Calculated properties

Crystal	Space group	System	Functional	Remark	Result
neutral loss of NO on electron ionization of gaseous Co(CO)2(NO) (products: Co(CO)2⁺ + NO + 2 e⁻)	-	-	B2GP-PLYP-D3(BJ)//ωB97X-D3(BJ)	not checked against measurements	thermochemical threshold energy at 0 K 8.27 eV
solid Ti(C17H29)(C7H7) (C17H29 has SMILES CC(C)c1c[c-](C(C)C)c(C(C)C)c1C(C)C, C7H7 has SMILES C1=CC=C[CH-]C=C1)	-	molecular crystal, space group P21/c, 4 formula units per primitive cell, hypothetical packing copied from the Zr analogue	PBE0-D4//rev-vdW-DF2	the same calculation in rev-vdW-DF2 missed its lab check on differences between like compounds	static sublimation energy (no vibrations) 108.4 kJ/mol; sublimation enthalpy at 298 K (estimated as the static energy minus 2RT) 103.4 kJ/mol; D4 dispersion part of the static sublimation energy 124.9 kJ/mol
amorphous In-Ga-Zn oxide (In:Ga:Zn = 10:1:1)	-	In atom (neighbours O at 2.06, 2.12, 2.13, 2.19 and 2.24 Å; nearest metal In at 3.23 Å; 2.27 Å from the defect) at an O vacancy (charge +2; the missing O was bonded to 3 In and 1 Zn; nearest metals Zn at 2.3 Å, In at 2.3 Å, In at 2.4 Å, In at 2.7 Å and Zn at 3.1 Å)	LAK on r2SCAN geometries	such values missed their lab check, which had only other elements; a learned potential made the glass; the sign means little, as η is near 1	quadrupole coupling C_Q of ¹¹⁵In 95 MHz; field-gradient asymmetry η 0.97
AuAl	P21/m	Au on Al's site paired with one Al vacancy, cell with β = 92°	PBEsol	the same calculation in r2SCAN missed its lab check on diffusion in compounds; a lower path may exist	migration barrier (across (100)) 1.01 eV; activation energy of diffusion, formation plus migration (across (100), stoichiometric crystal at 300 °C) 2.81 eV; migration barrier counted from the lowest metastable state on its path (across (100)) 0.87 eV; migration barrier (along b) 0.72 eV; activation energy of diffusion, formation plus migration (along b, stoichiometric crystal at 300 °C) 2.52 eV; migration barrier counted from the lowest metastable state on its path (along b) 0.41 eV
otherwise H-saturated Ge(110)	-	reaction SiHCl3(g) → SiHCl2* + Cl* (dissociative adsorption) at two bonded surface atoms (bare Ge and bare Ge), 1.36 nm² cell	transition-state theory on HSE06-D3(BJ)//r2SCAN+rVV10 with a ωB97M-V cluster correction	r2SCAN+rVV10 missed its lab check on barriers	log10 of the rate of crossing the barrier in s⁻¹ (from the gas at 1 Torr, per free site, 300 °C) -0.4; log10 of the rate of crossing the barrier in s⁻¹ (from the gas at 1 Torr, per free site, 400 °C) -0.2; log10 of the rate of crossing the barrier in s⁻¹ (from the gas at 1 Torr, per free site, 500 °C) 0.0; log10 of the rate constant of crossing the barrier in s⁻¹ (from the adsorbed state, 300 °C) 6.9; log10 of the rate constant of crossing the barrier in s⁻¹ (from the adsorbed state, 400 °C) 7.6; log10 of the rate constant of crossing the barrier in s⁻¹ (from the adsorbed state, 500 °C) 8.1
tetragonal (P42/nmc) ZrO2 with La on 6.25% of the cation sites and compensating vacancies on 1.56% of the O sites	-	clamped to the polar phase's (001) plane at -1% biaxial strain, in its own lowest orientation, one quasi-random Zr30La2O63 cell	LDA	not checked against measurements	calculated band gap (counting any defect levels) 3.9 eV
antipolar orthorhombic (Pbca) HfO2 with Se on 6.25% of the anion sites	-	stress-free, Hf32O60Se4 cell	r2SCAN+rVV10	-	mean Bader charge of Hf 2.68 e; mean Bader charge of O -1.36 e; mean Bader charge of Se -1.04 e
antipolar o-HfO2 (Pbca) with 3.12% of cation sites occupied by Sc and 3.12% by Nb	-	stress-free, one quasi-random Hf30ScNbO64 cell	r2SCAN	not checked against measurements	energy relative to the polar Pca21 phase -15.4 meV per formula unit
non-crystalline InGaZnO4	-	13 O atoms (those within 4 Å of the defect) at interstitial H (charge -1; as H on metal; nearest metals In at 1.9 Å, In at 2.0 Å, Zn at 3.3 Å, Zn at 3.3 Å and Ga at 3.3 Å)	r2SCAN	not checked against measurements; a learned potential made the glass; usually not the lowest form at this charge; without the cell's charged background, about 0.2 eV higher per unit of positive charge	mean initial-state O 1s binding-energy shift (relative to the same atoms without the defect) -0.16 eV
2nd TS for Si-Sn cleavage with OH⁻(aq) as the etching species and the SiH3-SnH3 cluster standing in for SiGeSn	-	3 further explicit waters, etchant at 1 mol/L, associative path; at this point: Si-Sn breaks	B3LYP-D4/C-PCM	-	Si-Sn distance (bond to the leaving group) 2.713 Å; magnitude of the imaginary frequency 236 cm-1
amorphous MoO3 with 4.1 OH per nm² (a model of molybdenum's native oxide), carrying the product of Mo(CO)6 → Mo(CO)5* + CO	-	reaction Mo(CO)5* + H2 → Mo(CO)5(H2) (which leaves the surface), 1.46 nm² cell, gas at 10 Pa	transition-state theory on rev-vdW-DF2//r2SCAN+rVV10	not checked against measurements; from a constrained structure, not a true saddle; one patch of a glass that a learned potential made; the precursor's own reaction is doubtful; with estimated vibrations	Arrhenius activation energy of the reaction from the adsorbed state (250 °C) 0.74 eV; log10 of the rate constant of the reaction from the adsorbed state in s⁻¹ (250 °C) 5.2; log10 of the reaction probability per collision (250 °C) -7.9
interstitial Ag near the a-HfO2/a-In3GaZn2O8 interface	-	0.5 Å into the amorphous In3GaZn2O8 from interface 2, bonded to 4 O at charge +3, bonded to 3 O + 1 Zn at charge +1	TASK	one site in one model; includes a wider rearrangement of the stack; the same calculation in HSE06 missed its lab check	effective correlation energy U (charge +2) 0.24 eV
monoclinic HfO2	P21/c	Co on Hf's site, net spin 4 μB at charge -1 and 3 μB at charge -2	r2SCAN	from an extrapolated curve; such barriers missed their lab check, and real ones can be far lower	classical capture barrier from the configuration-coordinate curves (electron capture at charge -1) 1.09 eV
single gas-phase pair of neutral Ge and Bi atoms	-	lowest electronic state found, relative to the separate atoms	scalar-relativistic MP2	not checked against measurements; lacks spin-orbit coupling, which matters here	interaction energy (1.1 Å apart) 140.9 eV; interaction energy (1.2 Å apart) 89.43 eV; interaction energy (1.3 Å apart) 57.26 eV; interaction energy (1.4 Å apart) 36.64 eV; interaction energy (1.5 Å apart) 23.13 eV; interaction energy (1.6 Å apart) 14.15 eV
amorphous Si2N2O with surface coverages of 1.7 nm⁻² for NH2, 3.4 nm⁻² for OH and 3.4 nm⁻² for NH	-	tricarbonyl(trimethylenemethane)ruthenium adsorbed on a full inhibitor layer of (dimethylamino)trimethylsilane (bound by SiMe3(NMe2) + H* → SiC3H9* + C2H7N; 2.5 per nm²), 1.18 nm² cell	r2SCAN+rVV10	one patch of a glass that a learned potential made; the slab has a lower form	shortest distance from the molecule's O to an inhibitor's H 2.47 Å; height of the precursor's Ru above the undisturbed layer's top heavy atom 1.9 Å; net Bader charge of the adsorbed molecule -0.02 e
amorphous Ga-Zn-O with Ga:Zn = 5:1	-	Ga atom (neighbours O at 1.85, 1.88, 1.90 and 2.28 Å; nearest metal Ga at 2.91 Å; 4.4 Å from the defect) with the most spin in its sphere at an O vacancy holding one H (charge 0; as H on metal; the missing O was bonded to 3 Ga; nearest metals Ga at 1.8 Å, Ga at 1.9 Å, Ga at 2.3 Å, Ga at 2.9 Å and Ga at 3.3 Å)	LAK on r2SCAN geometries	a learned potential made the glass; this form is never the stable one in HSE06	net s spin on the atom (in its PAW sphere) 0.087 electrons; net p spin on the atom (in its PAW sphere) 0.093 electrons; net d spin on the atom (in its PAW sphere) 0.013 electrons
gaseous YH2	-	name: yttrium dihydride	B2GP-PLYP-D3(BJ)//ωB97X-D3(BJ)	not checked against measurements	vertical ionization energy 6.27 eV; adiabatic ionization energy 6.20 eV; vertical electron affinity 0.77 eV; adiabatic electron affinity 0.82 eV; anion vertical detachment energy 0.85 eV
amorphous oxide with a metal composition of In:Ga:Zn = 1:1:2	-	O atom (bonded to 2 In and 2 Zn; 3.90 Å from the defect) at an O vacancy holding two H (charge +2; as one H on metal and a hydroxyl; the missing O was bonded to 3 In and 1 Zn; nearest metals Zn at 1.9 Å, In at 2.0 Å, In at 2.3 Å, In at 2.9 Å and Zn at 3.7 Å)	HSE06 on r2SCAN geometries	such values missed their lab check; a learned potential made the glass; the sign means little, as η is near 1	quadrupole coupling C_Q of ¹⁷O -2.16 MHz
a-SiO2 with an OH site density of 4.1 sites/nm²	-	reaction O-H* + MoOCl4 → O-MoOCl3* + HCl at a full inhibitor layer of bis(dimethylamino)dimethylsilane (bound by SiMe2(NMe2)2 + H* → SiC4H12N* + C2H7N; 2.1 per nm²), less one molecule per cell,, 1.45 nm² cell	optB88-vdW//r2SCAN+rVV10	not checked against measurements; one patch of a glass that a learned potential made; the reference layer relaxed to a lower form; the slab has a lower form	transition-state energy (relative to the separated reactants) 0.09 eV; shift of the transition-state energy by the inhibitor (inhibited less uninhibited surface, each at its best site) 0.51 eV; reaction energy (from the separated reactants to the adsorbed products) -0.53 eV; reaction energy (from the separated reactants to the separated products) -0.12 eV
cleavage of cyclo[CH(SiCl)CHCHCHCH]* into C5H5* and SiCl* on the Si-terminated (021) facet of C49-phase TiSi2 (cell edges a < c < b)	-	-	optB88-vdW//rev-vdW-DF2	the same calculation in rev-vdW-DF2 missed its lab check	activation barrier from the adsorbed reactant 0.64 eV
iridium (Ir)	Fm-3m, cubic	In(Ir) defect	r2SCAN + defect scattering theory	-	residual resistivity in the dilute limit 4.08 μΩ cm per at.%
Σ3 [1-10](112) symmetric tilt grain boundary in RuAl of CsCl type, doped with C on an interstitial site	-	most stable interstitial site, one solute atom per 0.87 nm²	r2SCAN	not checked against measurements; the host has moments that may be an artifact	segregation energy from an interstitial site in bulk RuAl (negative if bound) -1.39 eV
zb-GaN:Ca,Hf with Ca on 25% and Hf on 25% of cation sites	-	stress-free, one quasi-random Ga24Ca12Hf12N48 cell	r2SCAN+rVV10	not checked against measurements	lattice constant a 4.786 Å
amorphous Al2O3 with 7.2 OH groups per square nanometer and the Mo(C6H6) adsorbate left when Mo(C6H6)2 reacts and C6H6 leaves	-	reaction Mo(C6H6)* + H2 → MoH(C6H6·H)*, 1.11 nm² cell	r2SCAN+rVV10	not checked against measurements; one patch of a glass that a learned potential made; the precursor's own reaction is doubtful; the slab has a lower form	reaction energy (from the separated reactants to the adsorbed products) 0.05 eV